{"formula": "RuCl(CO)₂* → Ru(CO)₂* + Cl* reaction on RuAl(110)", "xc": "non-spin-polarized r²SCAN+rVV10//rev-vdW-DF2", "remark": "the same calculation in rev-vdW-DF2 missed its lab check; these minima needn't be the lowest", "forward barrier from the local minimum just before the transition state [eV]": 0.239, "reverse barrier from the local minimum just after the transition state [eV]": 0.493}